First-principles data

Calculations on WHfO₄ (tungsten hafnium oxide) in Cmmm, No. 65 (P = 8 GPa) with DFT-PBEsol yield an average volume per atom of 11.5 Å³ per atom.
With PET-OMAD-S+D3(BJ) (machine-learned potential), we obtain for Ge3Sn3N8 in P-6 a lowest ω_opt(Γ) (< 0 if imaginary) of -136.0 cm⁻¹.